Computed values

orthorhombic ordered In0.5Ga0.5Se in Pmn2_1 by GGA-PBEsol → directionally averaged hole effective mass (harmonic mean) 0.352 m_e, modulus of rigidity (Hill average) 22.34 GPa, Young's modulus (Voigt–Reuss–Hill average) 54.80 GPa, νH 0.227, longitudinal wave speed cL in a polycrystal 3.254 km s⁻¹, aggregate shear-wave velocity VS 1.935 km s⁻¹
Ru2CoAl3 in P4/mmm by optB88-vdW → atomic volume 12.9 A^3/atom
Sr2GaAl7 in P-4m2 by SevenNet-0 (machine-learned potential) → C44 13.11 GPa, νH 0.373, longitudinal wave speed cL in a polycrystal 4.542 km s⁻¹, aggregate shear-wave velocity VS 2.044 km s⁻¹, Debye temperature from elastic constants 243.6 K
trigonal WZrN in P31m, at the lattice parameters of TiWN by r²SCAN → phonon-induced electrical resistivity parallel to the basal plane at 300 K 28.45 μΩ cm, e-ph resistivity at 300 K (I ∥ c) 17.75 μΩ cm, e-ph coupling constant 0.336, electron mean free path at 300 K 7.297 nm
monoclinic Ni4CaS4O4 in C2/m by PET-OMat-S (machine-learned potential) (remark: doubtful: it relaxed to a cell whose proportions differ from the given one's by over 8%) → Debye temperature from elastic constants 380.0 K
tetragonal silver bismuth tungstate (AgBiW2O8) in I-4 by DFT-LDA (remark: doubtful: it includes the strain energy of another functional's geometry) → ΔEf -1.97 eV per atom
RbAu3S2 in P-3m1 by mBEEF → directionally averaged hole effective mass (harmonic mean) 0.565 m_e
triclinic NbTe2Br2 in P-1 by r²SCAN+D3(BJ)-ATM → conduction-band effective mass 0.89 m_e